Computed values

[r²SCAN+D3(BJ)] Ba2LaTaS6 [R-3]: static permittivity = 58